- H-passivated diamond(111) with a single H on each top-layer C, band of the bend of CH bonded to three C (mixed with the umbrella of CH3 bonded to Si; 7 modes per cell) at the reacting site after the step C-H* + SiMe3(NMe2) → C-SiMe3* + HNMe2, simulation cell of 0.9 nm²: r²SCAN+rVV10 (remark: not checked against measurements; the product may have lower forms) infrared band strength per cell for out-of-plane polarisation 12 km/mol